First-principles data

Ru_5 cluster on the clean RuAl(110) surface (unreacted with the surface) was studied in RPBE (remark: the same calculation in r2SCAN+rVV10 missed its lab check), where its energy of the heaped or upright form less the flat-lying form equals 0.81 eV. a 3-atom In cluster on Si(100)-(2×1), with one H on each dimer atom (unreacted with the surface) was studied in r2SCAN+rVV10 (remark: this method missed its lab check; rests on an intact structure that is metastable against reacting with the surface; the flat form isn't level), where its energy of the heaped or upright form less the flat-lying form equals 0.62 eV. Within rev-vdW-DF2, a cluster of 3 Mn atoms on the bare monoclinic HfO2(-111) surface (unreacted with the surface) (remark: the same calculation in r2SCAN+rVV10 missed its lab check) is found to have an energy of the heaped or upright form less the flat-lying form of 0.29 eV. a 2-atom Cu cluster on TiN(111), with a full layer of O in the places of the next N (unreacted with the surface) was studied in RPBE (remark: the same calculation in r2SCAN+rVV10 missed its lab check; an idealized termination), where its energy of the heaped or upright form less the flat-lying form equals -0.13 eV. a 5-atom Cu cluster on Ag(111) (unreacted with the surface) was studied in r2SCAN+rVV10 (remark: this method missed its lab check), where its energy of the heaped or upright form less the flat-lying form equals 0.30 eV. a 4-atom Mo cluster on Ru(0001), with a quarter layer of O in hcp hollows (2×2) (unreacted with the surface) was studied in PBEsol (remark: the same calculation in r2SCAN+rVV10 missed its lab check; a larger cell may hold a lower, longer shape; rests on an intact structure that is metastable against reacting with the surface), where its energy of the heaped or upright form less the flat-lying form equals 0.66 eV. Ag_4 adsorbed on F-covered α-cristobalite SiO2(101) (4.9 F/nm²) (unreacted with the surface) was studied in PBEsol (remark: the same calculation in r2SCAN+rVV10 missed its lab check), where its energy of the heaped or upright form less the flat-lying form equals -0.01 eV. a 3-atom Ru nanocluster on the clean (10-10) face of wurtzite-type ZnO (unreacted with the surface) was studied in rev-vdW-DF2 (remark: the same calculation in r2SCAN+rVV10 missed its lab check; the flat form isn't level), where its energy of the heaped or upright form less the flat-lying form equals 0.71 eV. Ag_5 cluster on the clean MgO(100) surface (unreacted with the surface) was studied in r2SCAN+rVV10 (remark: this method missed its lab check), where its energy of the heaped or upright form less the flat-lying form equals 0.10 eV. Within r2SCAN+rVV10, a 6-atom Cu cluster on β-Si3N4(0001) with 6.0 Si-H and 6.0 NH per nm² (unreacted with the surface) (remark: this method missed its lab check; rests on an intact structure that is metastable against reacting with the surface; the flat form isn't level) is found to have an energy of the heaped or upright form less the flat-lying form of -0.77 eV. Within r2SCAN+rVV10, an adsorbed Ti5 cluster on the basal plane of monolayer 1T-HfS2 (unreacted with the surface) (remark: this method missed its lab check) is found to have an energy of the heaped or upright form less the flat-lying form of 0.19 eV. Within r2SCAN+rVV10, Mo3 cluster adsorbed on graphene (unreacted with the surface) (remark: this method missed its lab check; the program warned about an electronic state) is found to have an energy of the heaped or upright form less the flat-lying form of -0.09 eV.